Calculations on the carbon-barium pair (CO–BaHf) in m-hafnium oxide (defect charge +2, O site with CN = 3, host d(O–Hf) = 2.04–2.14 Å) with r2SCAN (remark: such values missed their lab check, which had only other elements; the frozen core may make Hf's shifts 10 to 20% too large) yield an initial-state Hf 4f core-level binding energy shift relative to the pristine crystal for an atom 2.4 Å from the defect center of 0.49 eV, an initial-state Hf 4f core-level binding energy shift relative to the pristine crystal for an atom 2.6 Å from the defect center of 0.45 eV and an initial-state Hf 4f core-level binding energy shift relative to the pristine crystal for an atom 3.4 Å from the defect center of 0.66 eV.
Calculations on Cr at the Cu(111)/bcc Ta(110) coincidence interface (most stable site, 1 solute atom per 0.78 nm² of interface area, commensurate at 14:10 surface cells, rotation 10.2°, ε(Ta) = 3.1% and -2.7%) with r2SCAN (remark: an idealized interface, with no sites tried inside the Ta) yield a r_min(Cr–Cu) measured from the solute of 2.53 Å, a r_min(Cr–Ta) measured from the solute of 2.62 Å, a net Bader charge of the Cr solute of 0.52 e, a Hirshfeld magnetic moment of the Cr solute of 3.20 Bohr magnetons and a Voronoi atomic volume of segregated Cr of 13.6 Å³.
With a mean-field microkinetic model on rev-vdW-DF2 (worse than guessing on published processes), we obtain for thermal ALD of ZrSi2 on Si-terminated ZrSi2(021) (setting with c < a < b) by sequential exposure to ZrBr4 and then Si3H8 (doses: 10 Pa for 2 s then 100 Pa for 10 s, with 5 s purges) (remark: this model missed its lab check; some by-products' volatility is assumed; rests on which adsorbates are assumed to crowd each other) a lowest deposition temperature within the ALD window, scanned from 50 to 400 °C of 375 °C and an upper bound of the ALD temperature window, 50–400 °C scan of 400 °C.
Calculations on H at the Cu(111)/W(110) coincidence interface (interfacial solute density of one atom per 1.11 nm², 10:8 surface cells in coincidence at 5.3°, tungsten layer strained by -0.3% and -2.3%) with RPBE (remark: the same calculation in r2SCAN missed its lab check; an idealized interface, with no sites tried inside the W; the conductor would break within itself first) yield a change in ideal work of separation per segregant atom, Rice-Wang thermodynamic model, segregant on the Cu fracture surface (negative if embrittling) of -0.29 eV.
With TASK on r2SCAN geometries, we obtain for Pb-doped Si (Fd-3m, 3.9×10²⁰ cm⁻³, 0.781 at.% substitutional Pb) (non-SOC calculation, ordered array of neutral impurities, host at its undoped r2SCAN lattice constants) (remark: the same calculation in HSE06 missed its lab check) a calculated bandgap shift upon doping, measured between the host-like band edges of -0.045 eV.
With r2SCAN, we obtain for an O atom (bonded to 4 In; 3.10 Å from the defect) at an O vacancy holding one H (charge +1; as H on metal; the missing O was bonded to 4 In; nearest metals In at 2.0 Å, In at 2.4 Å, In at 2.5 Å, In at 2.6 Å and In at 3.4 Å) in amorphous In2O3 (remark: such values missed their lab check; a learned potential made the glass) a ¹⁷O quadrupole coupling C_Q (eQV_zz/h) of -1.74 MHz and an asymmetry parameter η of the electric field gradient tensor of 0.60.
With RPBE, we obtain for an ordered alloy formed by replacing 1 out of every 16 Cu atoms with Te in copper (space group No. 225) (Cu15Te (charge state 0, space group Im-3m)) an average lattice constant a (per host unit cell) of 3.757 Å.
With DD-r2SCAN, we obtain for a cobalt atom occupying a silicon lattice site (CoSi) in sinoite (disilicon dinitride oxide) (spin state with total moment 6 μB for defect charge +1 and 5 μB for defect charge 0) an ε(+/0) − Ev of 1.27 eV and an Ec − ε(+/0) of 6.78 eV.